DFT results

We ran DFT-PBEsol on the band of the symmetric Ge-H stretch of GeH3 bonded to Si (2 modes per cell) at the reacting site after the step Ge2H6(g) → GeH3* + GeH3* (at the two atoms of one dimer (bare Si and bare Si)) on Si(001)-2×1 with all other surface sites capped by H (cell area 2.4 nm²) (remark: not checked against measurements; the product may have lower forms; rough, from few k-points) and found that its IR band intensity per simulation cell (sum over both field directions parallel to the surface) is 100 km/mol.